Simulation summary

compound & space group & lab value & functional & result \\
\hline
Pt₂BaCs & Pmmn & - & PBE & density 8.04 g/cm³; energy above competing phases 125 meV/atom; cohesive energy 3.87 eV/atom; states at Fermi level 0.29 per eV per atom \\
CaNb2CN2 & P-3m1 & - & PBE & density 6.18 g/cm³; energy above competing phases -16 meV/atom; cohesive energy 6.70 eV/atom; states at Fermi level 0.20 per eV per atom \\
NiNp₂B₂N₂ & P-4m2 & - & r2SCAN & density 10.57 g/cm³; energy above competing phases 228 meV/atom; cohesive energy 5.93 eV/atom; states at Fermi level 0.34 per eV per atom \\
tetragonal LiYO2 & I41/amd & LiYO2 (phase not stated): density 4.12 g/cm³ & rev-vdW-DF2 & density 4.16 g/cm³; energy above competing phases 30 meV/atom \\